First-principles data

With r²SCAN+U, we obtain for cubic Fr2CeAgCl6 (francium cerium silver chloride) (space group Fm-3m, No. 225) an n-type DOS effective mass of 11 m₀, an effective DOS Nc (T = 300 K) of 9.2e+20 per cm³, a splitting between the lowest CB and the next like-spin CB of 0.00 eV, an energy of the opposite-spin conduction band minimum above the CBM of 0.88 eV, a valence-band density-of-states effective mass of 24 m₀ and a valence-band effective DOS at 300 K of 2.9e+21 per cm³.